C15 cerium dialuminide / r²SCAN / saturation magnetisation μ_0M_s 0.20 T / spin polarization P at the Fermi energy 39 %